DFT-r2SCAN run on NbV4CrAu2 (P-4m2), (112) surface finished: workfunction = 4.06 eV
r2SCAN+U run on ZnFeIn2Ga2O7N (P3m1) finished: volume = 11.7 Å³/atom
DFT-r2SCAN run on Mn2InC (P63/mmc) finished: magnetic moment = 0.00 Bohr magnetons per atom
DFT-r2SCAN run on ordered Ba0.5Ca0.5S (R-3m) finished: magnetic moment = 0.00 Bohr magnetons per atom